DFT results

Task: estimate the LAK on r2SCAN geometries result for an H atom (neighbours Zn at 1.52 Å (which has 3 O), Zn at 2.11 Å (4 O); nearest O at 2.14 and 2.54 Å) at an O vacancy with one H 2.8 Å away (charge 0; as H on metal; the missing O was bonded to 1 Ga and 3 Zn; the metals nearest to the vacant site are Zn at 1.9 Å, In at 2.2 Å, Zn at 2.6 Å, Zn at 2.7 Å and Zn at 3.1 Å) in amorphous InGaZnO4 generated with a cooling rate of 3 K/ps (remark: a learned potential made the glass; it may ionize in a larger cell; this form is never the stable one in HSE06).
Answer: spin-up minus spin-down s-electron count in the atomic PAW sphere 0.010 electrons